First-principles data

Pd2W [Immm] by r²SCAN → ρ_calc 14.81 g/cm^3, decomposition energy ΔEd (compound minus competing phases) 43 meV per atom, cohesive energy per atom 5.43 eV/atom, D(EF) 0.55 per eV per atom
Si2Ta3Ti [Cmmm] by r²SCAN → G-modulus 129 GPa, elastic modulus 320 GPa
(01-11)-oriented AsCdLaSe surface [P3m1] by r2SCAN+rVV10 (remark: may be polar) → γ_surf 0.70 J/m²
(11-21)-oriented Ge2Ni6Si surface [P-62m], no spin by r²SCAN → γ_surf 1.72 J/m²
(10-12)-oriented CdN3Zr4 surface [P63/mmc] by r²SCAN → γ_surf 1.78 J/m²
CuMoO8TeV [P-1] by r²SCAN → incompressibility 32 GPa
hafnium disulfide [P-3m1] by r²SCAN → G-modulus 21 GPa, elastic modulus 49 GPa
Na12O17V4 [P1] by r²SCAN → incompressibility 44 GPa
AgCu2Ti3 [P4/nmm] by r²SCAN → formation energy per atom -0.05 eV/atom
F6NiSr2 [P-3] by r2SCAN+U+rVV10 (remark: the magnetic order is undecided) → maximum on-site magnetic moment 1.75 μB, saturation magnetization 0.20 T, magnetic energy difference ΔE = E_other − EFM (lowest-energy other order) 0.0 meV per magnetic atom
Rb2SnTe3 [P-1] by r2SCAN+rVV10 → ρ_calc 4.38 g/cm^3, decomposition energy ΔEd (compound minus competing phases) 21 meV per atom, cohesive energy per atom 2.93 eV/atom
Y6HfN6F2 [R-3m] by r2SCAN+rVV10 → ρ_calc 6.67 g/cm^3, decomposition energy ΔEd (compound minus competing phases) 32 meV per atom, cohesive energy per atom 6.64 eV/atom, D(EF) 0.17 per eV per atom